DFT-PBEsol predicts that Y2Ir2MgAl in Pmma (1 + 1 superlattice) has a cell volume per atom of 18.6 Å3/atom.

MACE-MPA-0 (machine-learned potential) gives orthorhombic BaEuCoAgAs₂ in #25 (periodic 1/1 multilayer) a VRH shear modulus G of 22.23 GPa, a VRH-averaged elastic modulus E of 58.12 GPa and a frequency of the highest optical mode at Γ in the computed cell of 197.0 cm⁻¹.

SevenNet-l3i5 (machine-learned potential) predicts that tetragonal SnSi₂GeO₈ in #115 (periodic 1/1 multilayer) has a formation enthalpy of -2.05 eV atom⁻¹.

PET-MAD-S 1.6+D3(BJ) (machine-learned potential) predicts that a sheet of SnSSe (bilayer, 180° twist, Se on top of Sn) has an interlayer binding energy of the bilayer of 0.284 J m-2.

WC gives monoclinic Pb₄C₂SiGe in #6 (periodic 1/1 multilayer) a formation enthalpy of 1.09 eV atom⁻¹.

DFT (LDA) gives a sheet of InGaSeTe (bilayer, 180° twist, Se above a hollow site) a calculated minimum direct band gap of 0.941 eV.

DFT (LDA) gives a sheet of tantalum disulfide (bilayer, parallel stacking, S over Ta) an electron work function of 6.10 eV.

DFT-PBEsol predicts that trigonal Mn₂SbAs in #164 (periodic 4/4 multilayer) has a total magnetic moment per atom of 1.31 μB per atom.

TPSS predicts that trigonal BAlSb₂ in #156 has a DOS within ~0.4 eV of EF of 0.121 states/eV per atom.

DFT (LDA) predicts that Pb3CdTe2Se2 in Cm (1 + 1 superlattice) has a hole effective mass (harmonic mean over directions) of 0.136 m₀.

DFT-PBE predicts that orthorhombic K₄Ag₂AsP in #38 (periodic 1/1 multilayer) has a cell volume per atom of 29.9 Å3/atom.

MACE-MPA-0 (machine-learned potential) gives orthorhombic HfZr₃C₂N₂ in #65 (periodic 1/1 multilayer) a B0 of 269 GPa.